Task: estimate the PET-OMat-S+D3(BJ) (machine-learned potential) result for In₂AlGaS₆ [#146].
Answer: Hill-averaged shear modulus GH 27.49 GPa, E_VRH 74.12 GPa, frequency of the highest optical mode at Γ in the computed cell 364.4 1/cm, energy relative to the composition-weighted average of InGaS₃ and InAlS₃ in their R3c forms 1.672 meV per atom, νH 0.348 and longitudinal sound velocity vl (polycrystalline) 5.191 km s⁻¹

Task: estimate the PBE result for PtTe2 [P-3m1].
Answer: density of states within about 0.2 eV of the Fermi energy 0.402 states/eV per atom

Task: estimate the r2SCAN result for ordered Si₁.₅Ge₁.₅N₄ [#6].
Answer: a 7.805 Å, lattice constant b 2.990 Å and c-axis lattice parameter 7.829 Å

Q: What does HSE06@PBE give for the (100) surface of InAl2P2As [Imm2] (4.0 Å film)?
A: The ionization energy is 6.12 eV.

Q: What does r²SCAN+D3(BJ)-ATM give for Al substituting for Sn in Ba2ZrSnO6 [Fm-3m] (1 in 4)?
A: The total magnetic moment per cell is 1 μ_B and the largest atomic spin magnetic moment is 0.114 μ_B.

Q: What does PBE give for Li₂ZnSi₃ [#8]?
A: The density of states within about 0.4 eV of the Fermi energy is 0.166 states/eV per atom.

Q: What does PET-OMat-S (machine-learned potential) give for GaAl₂P₃ [#156]?
A: The atomic volume is 20.9 Å^3/atom.

Task: estimate the PBE+D3 result for La₄SeSO₁₂ [#5] (remark: doubtful: it includes the strain energy of another functional's geometry).
Answer: energy relative to the composition-weighted average of La₂SO₆ and La₂SeO₆ in their C2/c forms 2.363 meV per atom

Q: What does PET-MAD-S 1.6 (machine-learned potential) give for the (110) surface of tetragonal WSi₂ (6.9 Å thick film)?
A: The E_surf is 2.31 J m⁻².

Q: What does LDA give for the Zn_Ag defect in AuAgSb [#129] (substituted fraction x = 1/8) (remark: doubtful: it includes the strain energy of another functional's geometry)?
A: The substitutional energy is -0.08 eV.

Task: estimate the PBEsol result for HfZrTi₂O₈ [#6].
Answer: average distance from Zr to its 5 nearest neighbors 2.022 Å and average distance from Hf to its 5 nearest neighbors 2.009 Å

Q: What does PBEsol give for a neutral P vacancy (next to 3 Ga and 1 In) in CuPt-ordered InGaP2 [R3m] (28-atom cell, from the pure elements)?
A: The defect formation enthalpy ΔHf is 3.07 eV.

Q: What does SCAN give for InGaSeTe [R3m]?
A: The calculated direct gap Eg,dir is 0.646 eV.

Task: estimate the rev-vdW-DF2 result for a two-dimensional structure of GeSb₂Te₄ [#160] (1 layer thick) (remark: doubtful).
Answer: ionization energy 4.74 eV

Q: What does LDA give for the Sb_S defect (site 1 of 4) in ordered In₀.₂₅Ga₀.₇₅S [#156] (substituted fraction x = 1/16) (remark: doubtful: the moment doesn't fit the electron count, so bands are partly filled on this k-mesh)?
A: The total magnetic moment per cell is 0.556 μ_B and the largest atomic spin magnetic moment is 0.140 μ_B.

Q: What does PBE give for Cd₃Al₂SnO₈ [#8]?
A: The atomic volume is 12.8 Å^3/atom.

Q: What does r2SCAN give for In4AlAs5 [Cm]?
A: The calculated largest energy gap near the Fermi level is 0.413 eV and the calculated HOMO-LUMO energy gap ΔEHL is 0.413 eV.

Task: estimate the revPBE result for Sn [#194].
Answer: density of states within about 0.4 eV of the Fermi energy 0.110 states/eV per atom

Task: estimate the MACE-MPA-0 (machine-learned potential) result for the (110) surface of cubic Ba₂YTaO₆ (6.0 Å thick film).
Answer: E_surf 1.22 J m⁻²

Q: What does PBEsol give for the (100) surface of In₃P₂Sb [#44] (8.6 Å thick film)?
A: The ⟨dNN⟩ is 2.571 Å, the geometric slab thickness excluding atomic radii is 7.422 Å and the shortest interatomic distance is 2.514 Å.

Task: estimate the PBEsol result for HfZr3Ge2Si6 [C2].
Answer: atomic volume 16.5 Å^3/atom

Task: estimate the PBEsol result for TiTaC₂ [#166].
Answer: atomic volume 10.5 Å^3/atom

Task: estimate the LDA result for the (101̄0) surface of wurtzite MgTe [#186] (16.0 Å thick film).
Answer: ionization energy 6.14 eV

Q: What does HSE06 give for Sc₃AlGa₂N₆ [#12]?
A: The calculated electronic band gap is 1.48 eV.